DFT results

CaMg8Rh4 (I4/mmm) by DFT-r2SCAN -> elastic shear modulus 33.2 GPa, Young modulus 87.2 GPa, lateral contraction ratio ν 0.31, density 4.47 g/cm^3, K 78.0 GPa, universal anisotropy index A^U 0.94
Ba2GeO4 (P21/m) by DFT-r2SCAN -> elastic shear modulus 18.4 GPa, Young modulus 49.3 GPa, lateral contraction ratio ν 0.34, density 5.41 g/cm^3, K 47.0 GPa, universal anisotropy index A^U 1.3; vs measured: Ba2GeO4 (orthorhombic, Pnma): density 5.71 g/cm³
Y3ScZn2 (Pmc21) by DFT-r2SCAN -> elastic shear modulus 33.9 GPa, Young modulus 85.0 GPa, lateral contraction ratio ν 0.25, density 5.01 g/cm^3, K 57.5 GPa, universal anisotropy index A^U 0.23
Sr2(O2)F2 (C2/m) by DFT-r2SCAN -> elastic shear modulus 34.1 GPa, Young modulus 89.1 GPa, lateral contraction ratio ν 0.31, density 4.38 g/cm^3, K 76.0 GPa, universal anisotropy index A^U 0.30
Cs6AlSb3 (P2_1/m) by r²SCAN+rVV10 -> elastic shear modulus 9.2 GPa, Young modulus 23.0 GPa, lateral contraction ratio ν 0.25, density 4.54 g/cm^3, K 15.2 GPa, universal anisotropy index A^U 0.23
CuVTe2 (P21/m) by DFT-r2SCAN -> elastic shear modulus 34.4 GPa, Young modulus 85.8 GPa, lateral contraction ratio ν 0.24, density 6.66 g/cm^3, K 55.1 GPa, universal anisotropy index A^U 0.13
BaAl2Ge2 (I4/mmm) by DFT-r2SCAN -> elastic shear modulus 23.7 GPa, Young modulus 61.6 GPa, lateral contraction ratio ν 0.30, density 4.70 g/cm^3, K 49.6 GPa, universal anisotropy index A^U 0.52
La2SiO5 (P21/c) by DFT-r2SCAN -> elastic shear modulus 44.9 GPa, Young modulus 117 GPa, lateral contraction ratio ν 0.31, density 5.46 g/cm^3, K 85.4 GPa, universal anisotropy index A^U 2.6
beta-sodium metaaluminate by DFT-r2SCAN -> elastic shear modulus 46.6 GPa, Young modulus 119 GPa, lateral contraction ratio ν 0.28, density 2.77 g/cm^3, K 86.5 GPa, universal anisotropy index A^U 0.73; vs measured: density 2.74 g/cm³ (β)
RbNp(SO4)2 (P2_1/c) by DFT-r2SCAN -> elastic shear modulus 16.4 GPa, Young modulus 42.0 GPa, lateral contraction ratio ν 0.28, density 4.94 g/cm^3, K 29.7 GPa, universal anisotropy index A^U 1.2
CaPdBi2 (Cmcm) by r²SCAN+rVV10 -> elastic shear modulus 15.4 GPa, Young modulus 42.8 GPa, lateral contraction ratio ν 0.39, density 9.12 g/cm^3, K 65.4 GPa, universal anisotropy index A^U 2.3
BiCuW2O8 (P-1) by DFT-r2SCAN -> elastic shear modulus 45.3 GPa, Young modulus 117 GPa, lateral contraction ratio ν 0.29, density 7.98 g/cm^3, K 79.7 GPa, universal anisotropy index A^U 1.3
Bi3InSe6 (P2_1/m) by r²SCAN+rVV10 -> elastic shear modulus 19.2 GPa, Young modulus 47.5 GPa, lateral contraction ratio ν 0.24, density 7.10 g/cm^3, K 29.1 GPa, universal anisotropy index A^U 0.65
NbPd4 (I4/m) by DFT-r2SCAN -> elastic shear modulus 71.3 GPa, Young modulus 192 GPa, lateral contraction ratio ν 0.34, density 11.3 g/cm^3, K 204 GPa, universal anisotropy index A^U 1.0
CuHg2GaS4 (I-4) by DFT-r2SCAN -> elastic shear modulus 24.0 GPa, Young modulus 64.6 GPa, lateral contraction ratio ν 0.35, density 6.26 g/cm^3, K 69.9 GPa, universal anisotropy index A^U 1.0
La2MnRh3P4 (P-4m2) by DFT-r2SCAN -> elastic shear modulus 63.4 GPa, Young modulus 165 GPa, lateral contraction ratio ν 0.30, density 7.36 g/cm^3, K 136 GPa, universal anisotropy index A^U 0.19
SrPbSiO4 (P2_12_12_1) by DFT-r2SCAN -> elastic shear modulus 44.5 GPa, Young modulus 111 GPa, lateral contraction ratio ν 0.24, density 6.26 g/cm^3, K 71.3 GPa, universal anisotropy index A^U 0.06
Ca2Au2SbAs (P3m1) by DFT-r2SCAN -> elastic shear modulus 29.3 GPa, Young modulus 75.2 GPa, lateral contraction ratio ν 0.29, density 7.77 g/cm^3, K 49.8 GPa, universal anisotropy index A^U 0.83
La4Pd3Cu (Pmm2) by DFT-r2SCAN -> elastic shear modulus 14.0 GPa, Young modulus 39.2 GPa, lateral contraction ratio ν 0.40, density 7.61 g/cm^3, K 63.7 GPa, universal anisotropy index A^U 0.94
Hf3Zn (Pm-3m) by DFT-r2SCAN -> elastic shear modulus 56.5 GPa, Young modulus 144 GPa, lateral contraction ratio ν 0.28, density 12.6 g/cm^3, K 108 GPa, universal anisotropy index A^U 0.12
Zn3Cr4(PO4)6 (P-1) by r²SCAN+U -> elastic shear modulus 70.8 GPa, Young modulus 183 GPa, lateral contraction ratio ν 0.29, density 4.05 g/cm^3, K 142 GPa, universal anisotropy index A^U 0.47
LaCu3S3 (R-3) by DFT-r2SCAN -> elastic shear modulus 32.9 GPa, Young modulus 86.7 GPa, lateral contraction ratio ν 0.32, density 5.37 g/cm^3, K 78.8 GPa, universal anisotropy index A^U 0.88
In3Se4 (C2/m) by r²SCAN+rVV10 -> elastic shear modulus 20.7 GPa, Young modulus 54.3 GPa, lateral contraction ratio ν 0.31, density 6.06 g/cm^3, K 48.0 GPa, universal anisotropy index A^U 0.41
columbite-(Mn) (manganese niobate) by r²SCAN+U -> elastic shear modulus 64.5 GPa, Young modulus 169 GPa, lateral contraction ratio ν 0.31, density 5.26 g/cm^3, K 146 GPa, universal anisotropy index A^U 0.21; vs measured: density 5.26 g/cm³ (columbite, pycnometry)